First-principles data

Q: What does r²SCAN+rVV10 give for a shorted capacitor of wurtzite Ga0.67Sc0.33N (0001) between C-ended TaC(111) electrodes (8 cation planes thick, ordered alloy with zigzag chains of the rarer cation, rock-salt TaC strained to fit the film, abrupt single-domain model, at the interface that the polarization points toward) (remark: not checked against measurements)?
A: The area-normalised count of contacts from film scandium to electrode tantalum is 10.6 per nm², the shortest distance from a film scandium atom to an electrode tantalum atom is 3.63 angstrom and the average Sc–Ta contact length (Sc in the film, Ta in the electrode) is 3.64 angstrom.

Task: estimate the LAK on r²SCAN geometries result for a Ga atom (bonded to 4 O at 1.80 to 1.94 Å) in amorphous Ga-Zn oxide (Ga:Zn = 5:1) (defect-free, quenched sample 8) (remark: such values missed their lab check; a learned potential made the glass).
Answer: nuclear quadrupole coupling constant C_Q of ⁷¹Ga 17.8 MHz

Q: What does r²SCAN+rVV10 give for the band of the symmetric Ge-O stretch of OH bonded to Ge (one mode per cell) at the reacting site before the step Ge-O-H* + HfCl4 → Ge-O-HfCl3* + HCl (earlier: GeCl4 binds at O-H and loses Cl as HCl, then H2O replaces the grafted group's Cl with OH, releasing HCl (three times)) on hydroxylated (101) face of α-cristobalite SiO2 with 4.9 OH nm⁻² present as single silanols (slab model with a cell area of 1.6 nm²) (remark: not checked against measurements; less sure, as it couples to atoms that were held)?
A: The absolute IR intensity A per cell (E-field perpendicular to the surface) is 4.7 km/mol.

Q: What does G0W0@ωB97X-D3(BJ)//ωB97X-D3(BJ) give for gaseous CuCl(SMe2) (name: chloro(dimethyl sulfide)copper) (remark: not checked against measurements)?
A: The EB of occupied level 7 (numbered from the HOMO, degenerate levels grouped) is 11.8 eV, the EB of occupied level 8 (numbered from the HOMO, degenerate levels grouped) is 13.5 eV, the EB of occupied level 9 (numbered from the HOMO, degenerate levels grouped) is 14.3 eV, the EB of occupied level 10 (numbered from the HOMO, degenerate levels grouped) is 15.7 eV, the EB of occupied level 11 (numbered from the HOMO, degenerate levels grouped) is 16.1 eV and the EB of occupied level 12 (numbered from the HOMO, degenerate levels grouped) is 16.7 eV.

Q: What does PBEsol ΔSCF on HSE06 geometries give for an O atom (bonded to 2 Ga at 1.85 to 1.90 Å and 1 Al at 1.89 Å; 1.9 Å from the defect's centre; 0.1 Å into the amorphous Al2O3 from the interface) at a Ga dangling bond (backed by two As and one O) (charge +1; 1.1 Å into the GaAs from the interface) in a stack of Al2O3 on the Ga-terminated GaAs(001) surface (remark: atoms' shifts narrowly missed their lab check; one small model of the interface)?
A: The ΔEB(O 1s) relative to the same atom in the defect-free system is 0.48 eV, the initial-state term of ΔEB(O 1s) relative to the same atom in the defect-free model is 0.61 eV and the final-state contribution to the O 1s core-level shift relative to the same atom without the defect is -0.13 eV.

Task: estimate the HSE06 ΔSCF on r²SCAN geometries result for a Ga atom (neighbours O at 1.82, 1.83 and 1.85 Å; H at 1.59 Å; nearest metal Zn at 2.86 Å; 1.59 Å from the defect) at an O vacancy with one H 2.5 Å away (charge -1; as H on metal; the missing O was bonded to 1 In and 2 Zn; the metals nearest to the vacant site are Zn at 1.2 Å, In at 1.9 Å, Zn at 2.8 Å, Ga at 3.1 Å and Ga at 3.4 Å) in amorphous InGaZnO4 of low density (5.24 g/cm³) (remark: not checked against measurements; a learned potential made the glass; metals trap two of the electrons, and in HSE06 such forms are almost never as stable as charge +1; without the cell's charged background, about 0.2 eV higher per unit of positive charge).
Answer: Ga 2p core-level shift (CLS) from the mean Ga binding energy in the pristine film -0.26 eV

Q: What does r²SCAN on HSE06 geometries give for Os on Ti's site in rutile TiO2 (P42/mnm) (charge -1, spin 1/2, about C2h symmetry, nucleus: O with 3 Ti at 1.92 to 2.03 Å, 4.09 Å from the atom with the most spin, mean of 4 alike) (remark: the sign means little, as η is near 1)?
A: The oxygen-17 quadrupole coupling constant (QCC) is 1.35 MHz.

Q: What does HISS + one-dimensional multiphonon theory with HSE06 coupling give for the iron–carbon complex (Fe_{i}–C_{Si}) in diamond cubic silicon (Fd-3m, cubic) (spin magnetic moments of 3 and 2 μB in charge states +1 and 0, respectively, metastable in charge state 0) (remark: the pair isn't bound at some charges; from an extrapolated curve; near or past the s-wave limit, so it only shows fast capture; depends on where the coupling is taken; such values missed their lab check badly, and real capture can be far faster)?
A: The electron capture cross section by direct multiphonon emission at 300 K for the defect in charge state +1 is 7.2e-13 cm².

Q: What does r²SCAN+rVV10 give for the band of the Mo-N stretch of N bonded to two C and Mo (mixed with the skeletal bend at Mo bonded to four N; the higher in wavenumber of 2 such; one mode per cell) at the reacting site after the step N-H* + Mo(NtBu)2(NMe2)2 → N-Mo(NtBu)2(NMe2)* + HNMe2 on NH2/NH-terminated β-Si3N4(0001) (6.0 NH2 nm⁻², 6.0 NH nm⁻²) (slab model with a cell area of 1.5 nm²) (remark: such values missed their lab check in r2SCAN+rVV10; the product may have lower forms)?
A: The vibrational frequency in the harmonic approximation is 581 1/cm and the vibrational wavenumber in the harmonic approximation with hydrogen exchanged for deuterium is 534 1/cm.

Task: estimate the r²SCAN+rVV10//rev-vdW-DF2 result for the reaction Ru(Me-amd)2(CO)2* → Ru(Me-amd)(CO)2* + Me-amd* on Ru(0001) precovered with 12.6 Si per nm² (1.59 nm² cell, Me-amd: N,N'-dimethylacetamidinate) (remark: the same calculation in rev-vdW-DF2 missed its lab check on clean surfaces' barriers; the surface itself rearranges; an adsorbed state may be short-lived; the layer has a lower arrangement that the search missed; the search may have missed a lower arrangement of the layer; the path may rise further; only an estimate, as no saddle converged).
Answer: Ea from the adsorbed reactant 0.01 eV

Task: estimate the rev-vdW-DF2 result for CH2CHCHCH adsorbed on Rh(100).
Answer: net charge of the adsorbed species by Bader analysis -0.29 e, Δφ on adsorption at 1.16 nm² per adsorbate -0.54 eV and ω_max of the adsorbate (harmonic) 3029 1/cm

Q: What does rev-vdW-DF2//r²SCAN+rVV10 give for the removal of one surface atom as AuF(g) on initially bare Au(100), after adsorbing 23.8 F per nm² (1.34 nm² cell) (remark: not checked against measurements; a rebuilt layer, which a real surface needn't reach; an upper bound)?
A: The removal energy of the most easily removed site found, with surface species providing any ligands is 2.95 eV.

Task: estimate the HSE06 on r²SCAN geometries result for Cd substituting for In at the P core of a 90° Shockley partial in cubic indium(III) phosphide (F-43m, cubic) (Burgers vector 1/6⟨112⟩, line along ⟨110⟩, glide plane (111), core structure: glide set, with the double-period reconstruction, one defect per 16.7 Å of line) (remark: the same calculation in r2SCAN missed its lab check in Si; includes the potential of a charged line, which depends on the cell).
Answer: Eb to the dislocation (q = -1, Eb > 0 attractive) 0.62 eV

Q: What does r²SCAN with a full core hole give for an O atom (of a hydroxyl; neighbours Zn at 2.04 Å (which has 4 O), In at 2.17 Å (6 O), In at 2.24 Å (5 O); H at 0.979 Å; 0.98 Å from the defect) at interstitial H (charge +1; as a hydroxyl; nearest metals Zn at 2.5 Å, In at 2.5 Å, In at 2.7 Å, In at 2.7 Å and In at 2.8 Å) in In-Zn-O in the amorphous phase (In:Zn at. ratio 1:2) (broadened by 1 eV, energy scale aligned to the experimental peak of ZnO) (remark: such values missed their lab check; a learned potential made the glass)?
A: The O K-edge absorption threshold (taken at a cross-section of 0.25 Mb) is 533.84 eV, the O K-edge XAS intensity-weighted average energy (IWAE, 528–548 eV) is 539.52 eV, the O K-edge XAS peak position (1st of 2 peaks) is 536.2 eV and the hν at the 2nd of 2 O K-edge absorption maxima is 538.7 eV.

Q: What does r²SCAN with semicore states give for a Zn atom (bonded to 4 O at 1.88 to 2.21 Å) in Ga-Zn-O in the amorphous phase (Ga:Zn at. ratio 1:1) (melt-quench model no. 3, without defects) (remark: such values missed their lab check; a learned potential made the glass)?
A: The ⁶⁷Zn NQCC (C_Q) is -39.3 MHz.

Task: estimate the LAK on r²SCAN geometries result for a Zn atom (bonded to 5 O at 2.00 to 2.16 Å) in amorphous In-Zn oxide (In:Zn = 1:5) (defect-free, quenched sample 3) (remark: such values missed their lab check; a learned potential made the glass).
Answer: ⁶⁷Zn NQCC (C_Q) 19.5 MHz